When BaTiAs2O8 in C2/m is calculated with LDA, the energy of formation is -2.41 eV/atom. When Sc5Bi4Te in Immm is calculated with PBEsol, the energy of formation is -0.83 eV/atom. In the lab, WC (P-6m2) shows a formation enthalpy of -38.1 kJ/mol (hexagonal, 298 K, error above 10%). When hexagonal WC in P-6m2 is calculated with MACE-MPA-0 (machine-learned potential), the energy of formation is -0.12 eV/atom. When Pt₄Zr₄CN in C2/m, No. 12 is calculated with PBEsol, the energy of formation is 0.26 eV/atom. When Ti5CoZn4 in P4/mmm is calculated with PBEsol, the energy of formation is -0.24 eV/atom. When SrLa₂SnO₆ in R3̄, No. 148 is calculated with r2SCAN, the energy of formation is -3.06 eV/atom. We ran PET-MAD-S 1.6 (machine-learned potential) on BaAg2SnSe4 in I-42m and found that its energy of formation is -0.87 eV/atom. We ran vdW-DF-cx on NbRhAu in I4mm (remark: doubtful: it includes the strain energy of another functional's geometry) and found that its energy of formation is -0.32 eV/atom. When Al₄Ta₃NbO₁₆ in C2, No. 5 is calculated with MACE-MPA-0 (machine-learned potential), the energy of formation is -3.02 eV/atom. When C5H5NTe3 in P-1 is calculated with LDA (remark: doubtful: it includes the strain energy of another functional's geometry), the energy of formation is 0.31 eV/atom. We ran vdW-DF3-opt1 on SnSeTe in I2₁2₁2₁, No. 24 (remark: doubtful: it relaxed to a cell whose proportions differ from the given one's by over 8%) and found that its energy of formation is -0.16 eV/atom. In experiments on UAs (Fm-3m), the formation enthalpy is -234.3 kJ/mol (298 K). When B2 uranium arsenide is calculated with HSE06, the energy of formation is -1.17 eV/atom. When Zr2Si (I4/mcm) is measured, the formation enthalpy is -210 kJ/mol (298 K). We ran LDA on Zr2Si in I4/mcm (remark: doubtful: it includes the strain energy of another functional's geometry) and found that its energy of formation is -0.82 eV/atom. When Y3TaO7 in Cmcm is calculated with revTPSS (remark: doubtful: it includes the strain energy of another functional's geometry), the energy of formation is -3.43 eV/atom. When AgAu3In4O8 in Imm2 is calculated with r2SCAN, the energy of formation is -1.22 eV/atom. We ran AM05 on LiZrPdGa in P-43m (remark: doubtful: it includes the strain energy of another functional's geometry) and found that its energy of formation is -0.51 eV/atom.